Simulation summary

initially clean asymmetric-dimer Ge(100)-p(2×2) with HCl added to a coverage of 3.1 × 10¹⁴ cm⁻², recoil ejection of GeCl from the surface, kick along the outward normal to the group GeCl as a whole, which has 3 Ge-Ge bonds to the surface and whose Ge lies 2.03 Å below the highest atom, 1.28 nm² cell at 0 K, one trajectory after a recoil of 6.964 eV by r2SCAN molecular dynamics → restoring force on GeCl at 16.19 fs 2.89 eV/Å, restoring force on GeCl at 31.59 fs 3.48 eV/Å, restoring force on GeCl at 51.39 fs 1.92 eV/Å, restoring force on GeCl at 73.39 fs 1.16 eV/Å, restoring force on GeCl at 97.59 fs 1.05 eV/Å, restoring force on GeCl at 128.39 fs 0.92 eV/Å